crystal, symmetry, theory, result
Sc2AlN3, #139, revPBE, volume 11 Å³/atom
TaWMoIr, #216, MACE-MPA-0 (machine-learned potential), formation energy -0.1 eV/atom